| formula | space group | case | method | remark | result |
|---|---|---|---|---|---|
| ilmenite SnTiO3 | - | freestanding sheet, layer number N = 1 | rVV10 | - | theoretical minimum direct energy gap 2.508 eV |
| Cs2SnCl2I2 | I4/mmm | (100) surface, 11.1 Å film | PBEsol+D3 | doubtful: it includes the strain energy of another functional's geometry | surface energy 0.25 J/m^2 |
| TaNi6Cu5 | P2/m | - | SevenNet-l3i5 (machine-learned potential) | without LO-TO splitting | highest-frequency Γ mode without LO–TO splitting 269 cm-1 |
| SrPtAuAl5 | Imm2 | (100) surface, 4.1 Å film | PET-OMAD-S (machine-learned potential) | - | surface energy 1.14 J/m^2 |
| SrFeRhAs2 | I-4m2 | - | PBEsol+DMFT | - | maximum dynamically screened moment of a d shell in the paramagnetic state 0.462 Bohr magnetons; largest unscreened (instantaneous) d-shell local moment 1.869 Bohr magnetons |
| Ni5AlAs | #123 | neutral V_Al center, supercell size: 28 atoms | DFT (r2SCAN) | - | average outward displacement of the defect's nearest neighbors -0.044 Å; maximum atomic displacement in the host lattice 0.060 Å |
| CaIn3 | #194 | - | rev-vdW-DF2 | - | density of states N(E) averaged over approximately EF ± 0.4 eV 0.517 states/eV per atom |
| HfZr3NbN5 | #107 | F_N center (next to 4 Hf, 1 Nb and 1 Zr), substituted fraction x = 1/25 | r2SCAN+D3(BJ)+SOC | - | density of states N(E) averaged over approximately EF ± 0.4 eV 0.297 states/eV per atom |